DFT results

compound  system  functional  remark  result
vacuum-separated Hf0.5Zr0.5O2 (111) slab containing 8 cation planes and constructed from the non-centrosymmetric orthorhombic structure (space group Pca2_1)  P along c, Hf and Zr ordered on alternate planes, F⁻ adsorption on the positive side and F-for-O substitution on the negative side, 1 of each per 45 Å²  r²SCAN+rVV10  not checked against measurements  mean bond length of F bound to 1 cation (at the polarization's positive face) 1.97 Å; mean Bader charge of F bound to 1 cation (at the polarization's positive face) -0.74 e; average bond length d_avg of O coordinated to 2 metal atoms at the surface with positive polarization charge 2.00 angstrom; average net atomic charge (Bader) of oxygen with 2 cation neighbors at the polarization's positive face -1.24 e; average bond length d_avg of O coordinated to 3 metal atoms at the surface with positive polarization charge 2.17 angstrom; average net atomic charge (Bader) of oxygen with 3 cation neighbors at the polarization's positive face -1.33 e
slab model of the monoclinic HfO2 (-111) surface (P21/c, free-standing, 3 cation layers)  4 O replaced by 2 F apiece on each surface per 44 Å² cell  r²SCAN+rVV10  not checked against measurements  avg. bond length of surface F (bound to 1 cation) 1.88 angstrom; average Bader charge q(F) at surface sites with 1 nearest-neighbour cation -0.65 e; mean bond distance from surface F to its 2 nearest-neighbor cations 2.14 angstrom; mean QTAIM charge of surface F with 2 nearest-neighbour cations -0.72 e; mean bond distance from surface F to its 3 nearest-neighbor cations 2.23 angstrom; mean QTAIM charge of surface F with 3 nearest-neighbour cations -0.78 e
freestanding (100)-oriented tetragonal ZrO2 (P42/nmc) thin film with a thickness of 8 cation layers  indexed in a 3.6 × 3.6 × 5.2 Å basis, double-sided HF adsorption, 1 per side per 37 Å² cell  r²SCAN+rVV10  not checked against measurements  avg. bond length of surface F (bound to 1 cation) 1.93 angstrom; average Bader charge q(F) at surface sites with 1 nearest-neighbour cation -0.72 e; mean bond distance from surface O to its 3 nearest-neighbor cations 2.11 angstrom; mean QTAIM charge of surface O with 3 nearest-neighbour cations -1.31 e; mean d(M–OH) for surface OH bonded to 2 cations 2.25 angstrom; avg. OH Bader charge (at the surface, bound to 2 cations) -0.71 e